Simulation summary

Ba2Au3As (Fmmm) was studied in r²SCAN, where its volume equals 28 Å³/atom. C17H13CuN3O6 (C2) was studied in r²SCAN+rVV10, where its electrons per atom (filled shells, C 2p) equals 2.6, its band centre from the valence band top (filled shells, C 2p) equals -5.38 eV, its electrons per atom (filled shells, O 2p) equals 4.7 and its band centre from the valence band top (filled shells, O 2p) equals -3.50 eV. Within r²SCAN+rVV10, monoclinic Bi3 K1 Li2 Se6 (C2/m, monoclinic) is found to have an energy above hull of 32 meV/atom, a cohesive energy of 3.16 eV/atom, a density of 6.04 g/cm³ and a formation energy with spin-orbit coupling of -0.756 eV/atom. monoclinic F6 K2 V1 (C2/m, monoclinic) was studied in r²SCAN+U, where its formation energy equals -3.2 eV/atom. orthorhombic Mn6 Nb5 Ti1 (Immm, orthorhombic) was studied in r²SCAN, where its absorption of a small sphere in water (400 to 700 nm) equals 6.8 μm²/μm³ and its absorption of a small sphere in water (700 to 1350 nm) equals 2.3 μm²/μm³. trigonal O6 Os1 Sc1 Sr1 (P312, trigonal) was studied in r²SCAN, where its field gradient Vzz (Sr) equals -3.31 ×10²¹ V/m², its field gradient's asymmetry (Sr) equals 0.04, its quadrupole coupling size (Sr) equals 24.4 MHz, its highest NQR line (Sr) equals 4.06 MHz, its field gradient Vzz (Sc) equals 2.02 ×10²¹ V/m² and its field gradient's asymmetry (Sc) equals 0.94. triclinic F8 Li2 Mn3 (P-1, triclinic) was studied in r²SCAN+U, where its other spins edge below the valence band top equals 0.24 eV and its other spins edge above the conduction band bottom equals 0.37 eV. trigonal Cl6 Mg1 Na1 U1 (P-31c, trigonal) was studied in HSE, where its calculated least direct gap equals 3.27 eV.